DFT results

r²SCAN gives a (112)-oriented Na<sub>2</sub>Ir<sub>2</sub>O<sub>7</sub> surface (space group No. 109) a surface energy per unit area of 0.97 J/m². r²SCAN gives a (201)-oriented CdZn<sub>2</sub>F<sub>6</sub> surface (space group No. 62) a surface energy per unit area of 0.59 J/m². r²SCAN predicts that the (01-15) surface of GeSi (space group R-3m) has a surface energy per unit area of 1.18 J/m². r²SCAN gives a (101)-oriented TiSi<sub>2</sub>O<sub>6</sub> surface (space group No. 9) a surface energy per unit area of 0.86 J/m².